Calculated properties

[PBEsol+DMFT] VPtGa (P-62m): largest lasting moment of a d shell in the paramagnet = 1.026 μB, largest instantaneous moment of a d shell = 2.165 μB, mass enhancement of the quasiparticles = 1.861
[PBEsol+DMFT] NbRu₃B (Pm-3m): largest lasting moment of a d shell in the paramagnet = 0.054 μB, largest instantaneous moment of a d shell = 1.706 μB, mass enhancement of the quasiparticles = 1.178